First-principles data

GGA-PBEsol gives Ta2Nb4Mo5W (Cm) a volume per atom of 16 A^3/atom. GGA-PBEsol gives SnCe3O8 (Pm-3m) a CBM effective mass of 0.39 mₑ. GW (G₀W₀@HSE06) predicts that AlInB2P4 (Pmm2) (at a pressure of 10 GPa) has a computed smallest direct gap of 1.161 eV. r²SCAN gives TiZrCu2 (P4mm) a ρ of 7.034 g/cm^3, a mean nearest-neighbour (NN) spacing of 2.640 angstrom, a unit cell dimension a of 3.195 angstrom, a length of lattice vector c of 6.157 angstrom and a mean bond length between the Ti site and its 5 nearest neighbours of 2.642 angstrom. GGA-PBEsol gives CdPb2S2Se (Cm) (+1% equibiaxial strain in (001)) an E_strained − E_unstrained of 1.185 meV/atom and an average of the two in-plane principal stresses (tension taken as positive) of 0.736 GPa. PET-MAD-S 1.6 (machine-learned potential) predicts that RaTiO3 (Pm-3m) has a longitudinal wave speed cL in a polycrystal of 5.964 km s⁻¹, a vt (polycrystal) of 3.559 km s⁻¹ and an elastic-constant Debye temperature TD of 494.5 K. r²SCAN predicts that In2Ga2PAs3 (P3m1) (+2.4% uniaxial strain along [0001]) has a unit cell dimension a of 4.093 angstrom, a length of lattice vector c of 13.95 angstrom, a ρ of 5.127 g/cm^3, a mean nearest-neighbour (NN) spacing of 2.512 angstrom, a min. Ga–1NN distance of 2.478 angstrom and a distance from gallium to the furthest atom in its first coordination sphere of 2.504 angstrom. PET-OMAD-S (machine-learned potential) gives AgPSe (Pnma) a volume per atom of 22 A^3/atom.